Calculated properties

Within r2SCAN molecular dynamics, a PKA on the Si sublattice of silica (α-quartz structure, PKA coordinated by 4 O, 180-atom supercell, T = 0 K, recoil direction ~3° from [11-20] and 56° from the direction to a bonded neighbor, impact parameter 0.3 Å to the Si atom 4.9 Å ahead, single trajectory at a PKA energy of 35.7 eV) is found to have a number of oxygen vacancies remaining of 0.00, a number of silicon vacancies remaining of 0.00, a final count of defect atoms (interstitials + shifted atoms + antisites) of 6, a number of atoms relocated to another lattice site of their own species of 0.00 and a final distance of the primary recoil atom from its original lattice site of 1.5 Å.